Simulation summary

We ran DFT-r2SCAN on the (11-20) surface of HfTi4Mn2 (R-3m) and found that its WF is 4.30 eV.
We ran DFT-r2SCAN on Al$_2$AgCr (P4/mmm) and found that its largest atomic magnetic moment is 3.17 Bohr magnetons, its magnetization is 0.00 T, its unsigned degree of spin polarisation at E$_F$ is 0.00 % and its energetic preference for ferromagnetism over the lowest-lying alternative ordering is -36 meV per magnetic atom.